Calculated properties

GeMnSc (P4/nmm); r²SCAN (remark: doubtful); isotropic shear modulus μ (Hill approximation): 68.27 GPa; Young's modulus (Voigt–Reuss–Hill average): 164.2 GPa; elastic modulus C11: 162.3 GPa; elastic modulus C12: 72.97 GPa; elastic modulus C13: 40.41 GPa; elastic modulus C33: 196.7 GPa
Li14MnCuO9 (P3); r²SCAN (remark: doubtful: the run may have ended in a false, metastable or unconverged electronic or spin state); total magnetic moment per atom: 0.20 μ_B/atom
Ag3Al4Ba2Sn (C222), Ge_Al center (site 3 of 3), substitution level 1/12; r²SCAN+SOC; electronic DOS in a window of about ±0.4 eV centered on the Fermi energy: 0.469 states/eV per atom
AsP3 (Cm), free-standing 2D crystal, 4L; HSE06+D3(BJ) (remark: doubtful); electron affinity: 5.01 eV
LaCoO3 (R-3c); GGA-PBEsol; electronic DOS in a window of about ±0.4 eV centered on the Fermi energy: 0.696 states/eV per atom
Hf3ZrS2Se6 (Pm), sheet, 2 layers; HISS; electron affinity: 5.00 eV
InN7Sc4Y2 (C2/m), neutral V_Y center, 42-atom supercell, referenced to the pure elements; r²SCAN; formation enthalpy: 9.45 eV
BaBi2O6 (Fddd); r²SCAN; theoretical largest eigenvalue gap in the neighborhood of the Fermi level: 1.615 eV; theoretical E_LUMO − E_HOMO: 1.615 eV; vs observed: BaBi2O6 (P-31m): optical gap 1.93 eV (diffuse reflectance)